Simulation summary

GGA-PBEsol run on Cr2GaC (P63/mmc) finished: modulus of elasticity in shear (isotropic) = 129 GPa, effective isotropic Young modulus Y = 317 GPa, aggregate Poisson's ratio = 0.227, C11 = 343 GPa, C12 = 81.0 GPa, C13 = 135 GPa